| compound | space group | theory | average volume per atom [Å^3/atom] |
|---|---|---|---|
| Bi2MnTiO6 | R3 | r2SCAN+U | 13.2 |
| Li4B3C5 | P63/mmc | DFT (r2SCAN) | 7.3 |
| MgSc3Ti9N14 | R3 | DFT (r2SCAN) | 10.2 |
| CaLa3Te4 | Pm-3m | DFT (r2SCAN) | 33.9 |